First-principles data

We ran r2SCAN+rVV10 on Fr2NpS3 in C2/c and found that its nearest neighbours (Np–S) is 2.51 Å and its nearest neighbours (Fr–S) is 3.54 Å.